[transition-state theory on rev-vdW-DF2//r2SCAN+rVV10] clean (100) surface of TiN, (ethylcyclopentadienyl)(pyrrolyl)ruthenium adsorbed on a full inhibitor layer of acetylacetone (enol) (bound by Hacac → C5H7O2* + ½ H2; 3.4 per nm²), 1.78 nm² cell, gas at 10 Pa (remark: not checked against measurements; its electronic state is in doubt; with estimated vibrations): log10 of the equilibrium fractional coverage by the intact molecule, ignoring reactions (250 °C) = -10.1